Crystal	Case	Functional	Remark	Effective correlation energy U (charge 0) [eV]	Effective correlation energy U (charge -1) [eV]
interstitial O atom close to the interface of a-Al2O3 with bixbyite-type In2O3(001)	7.5 Å into the bixbyite In2O3 from interface 1, bonded to 1 In + 2 O at charge +2, bonded to 4 In at charge -2	TASK	one site in one model; the defect moves or rebonds away from this site; its depth differs with its charge; the same calculation in HSE06 missed its lab check	1.52	-0.56